Crystal, Space group, System, Theory, Remark, Electron band mass [m_e], experiment
chalcopyrite MgSiN2, #122, +0.5% [001] uniaxial strain, revPBE, doubtful: the differences between the cells may be largely numerical noise or rounding, 0.42, -
TiSi3C4, #156, -, GGA-PBEsol, -, 0.44, -
LiFeF4, #141, at a pressure of 2.5 GPa, GGA-PBE, not the ground state, 6.74, -
HfPtSi, #216, -, LDA, -, 1.04, -
K4BePAs, #160, shear strain of +2.25% between the [1-100] and [0001] directions, GLLB-SC, -, 0.36, -
ZnGeN2, #14, -, GGA-PBE, -, 0.17, -
LaYSc2O6, #123, -, r²SCAN, -, 0.64, -
TaNbO5, #10, "(001) biaxial strain, ε = +1.5%", GGA-PBEsol, -, 1.20, -
CdMgSe2, #8, -, GGA-PBEsol, -, 0.12, -
SiO2, #15, "-4.5% uniaxial deformation along [010], cell otherwise fixed", GGA-PBEsol, -, 0.54, "SiO2 (amorphous): electron mass 0.5 m_e (film, tunnelling effective mass, thermally grown thin oxide, Fowler-Nordheim tunnelling)"
InGaAlP3, #156, -, LDA, -, 0.12, -
Ba2SrSi6N2O12, #143, at a pressure of 12 GPa, GGA-PBEsol, -, 0.53, -
Sn3ZnO4, -, "sheet, both in-plane lattice constants changed by +1.5%", GGA-PBE, -, 0.57, -
GeSiO4, C2221, on the lattice of SnSiO4, WC, -, 0.57, -
CdZn3O4, #8, at a pressure of 8 GPa, r²SCAN, -, 0.15, -
γ-MgH2, Pbcn, -1% biaxial strain in the (001) plane, vdW-DF-cx, -, 0.52, -
B4N3P, #8, "(001) biaxial strain, ε = +1.5%", GGA-PBE, -, 0.44, -
ferroelectric LiNbO3, -, "-3% uniaxial deformation along [1-100], cell otherwise fixed", LDA, doubtful, 1.11, -
CaTiO3, Amm2, -, SCAN, -, 0.71, -
ScGe2SbTe5, #156, -, rev-vdW-DF2, doubtful, 0.22, -
Ca2PbHfO6, I4/m, -, WC, -, 0.42, -
ZrCl4, P2/c, -, PBE+D3(BJ), doubtful, 3.17, -
Tl3AsS3, R3m, -2% biaxial strain in the (11-20) plane, LDA, -, 0.57, -
Hf3N2O3, Cmcm, +0.75% uniaxial strain along [001], rev-vdW-DF2, -, 0.92, -